Computed values

Q: What does HSE06 give for polar orthorhombic (Pca21) Hf0.5Zr0.5O2 with Ti on 12.5% of the cation sites (stress-free, one quasi-random Hf14Zr14Ti4O64 cell, single domain, axis 1 the long one and 3 along the polarization as counted from fluorite) (remark: not checked against measurements)?
A: The elastic constant C11 is 166 GPa, the elastic constant C22 is 362 GPa, the elastic constant C33 is 360 GPa, the elastic constant C23 is 94 GPa, the elastic constant C13 is 12 GPa and the elastic constant C12 is 47 GPa.

Q: What does r2SCAN molecular dynamics give for the Si recoil in CSi (No. 186) (4H stacking, 192-atom box at 0 K, single recoil event with 24.8 eV transferred to an atom bound to 4 carbon atoms on one of the crystallographically distinct sites, knock-on direction tilted about 3° from [10-10] and 17° from aiming at a bonded neighbour, with the C atom 1.8 Å ahead lying 0.5 Å off the recoil line)?
A: The distance of the struck atom from its site (at 3.45 fs) is 0.44 Å, the distance of the struck atom from its site (at 5.19 fs) is 0.64 Å, the distance of the struck atom from its site (at 8.02 fs) is 0.88 Å, the distance of the struck atom from its site (at 10.78 fs) is 1.04 Å, the distance of the struck atom from its site (at 16.79 fs) is 1.27 Å and the distance of the struck atom from its site (at 24.45 fs) is 1.46 Å.